## amorphous SiO$_2$ with 4.1 OH per 100 Å² of surface, reaction butanal → C4H8O* (in which the surface's O-Si bond parts), 1.45 nm² periodic slab model
rev-vdW-DF2//r2SCAN+rVV10 results
remark: r2SCAN+rVV10 missed its lab check on barriers; one patch of a glass that a learned potential made; the slab has a lower form
activation barrier from the adsorbed state: 1.86 eV
transition-state energy relative to the separated reactants: 0.72 eV

## NH$_2$/H-terminated Si(100)-(2×1) (one of each per dimer, all NH$_2$ on the same side of the dimer row), band of the Si-N stretch of NH2 bonded to Si (mixed with the motion of the slab's own bonds; 4 modes per cell), slab model with a cell area of 1.2 nm²
r2SCAN+rVV10 results
remark: not checked against measurements; this method's intensities are noisy on Si and Ge, and weak ones by twofold or more
infrared band strength per cell for out-of-plane polarisation: 44 km/mol

## an O vacancy holding one H in amorphous InGaZnO4 (cooled at 270 K/ps), charge -1, with H bonded to Ga at 1.68 Å, Zn at 1.97 Å, and 2.50 Å from the nearest O
DFT-r2SCAN results
remark: a learned potential made the glass; this method's wavenumbers just missed their lab check
largest harmonic wavenumber of the hydrogen vibrations: 1435 cm-1
Q$_B$(H): -0.48 e

## elementary step CH$_2$CCHCCH* + O* → CHCCHCCH* + OH* on Mo(321)
harmonic transition-state theory on optB88-vdW//rev-vdW-DF2 results
remark: the same calculation in rev-vdW-DF2 missed its lab check on barriers
log10(k$_f$/s⁻¹) at 200 °C, per site at unit coverages: 1.6
log10(k$_f$/s⁻¹) at 300 °C, per site at unit coverages: 3.5
log10(k$_f$/s⁻¹) at 400 °C, per site at unit coverages: 4.9
300 °C reverse rate constant per site at unit coverages, log10(k/s⁻¹): 6.5

## ruthenium cluster (n = 3) on a bare monoclinic-phase HfO$_2$($\bar{1}$11) substrate, lowest-energy structure found, unreacted with the surface
DFT-PBEsol results
remark: the same calculation in r2SCAN+rVV10 missed its lab check; the flat form isn't level
energy per atom relative to the bulk metal: 3.17 eV
mean adsorption energy per atom relative to free atoms (positive = exothermic): 4.60 eV

## subsurface interstitial O under the Ru(0001) surface, the most weakly bound atom of an adsorbed layer of 5.2 O atoms/nm² (3 per cell), with the others left on the surface, most stable site 2.15 to 4.3 Å deep
RPBE on rescaled rev-vdW-DF2 geometries results
remark: the same calculation in rev-vdW-DF2 missed its lab check on pure metals
ΔE relative to on-surface O: 3.81 eV

## H + GeCl$_2$ → HCl + GeCl (abstraction, gas phase)
PW6B95-D3(BJ)//ωB97X-D3(BJ) results
enthalpy change from reactants to products at 298 K: -18.8 kJ/mol

## the reaction CH2NH* → CHNH* + H* on Si-terminated NbSi2(10-12)
rev-vdW-DF2 results
remark: not checked against measurements
reaction energy for separately adsorbed reactants and products: -0.07 eV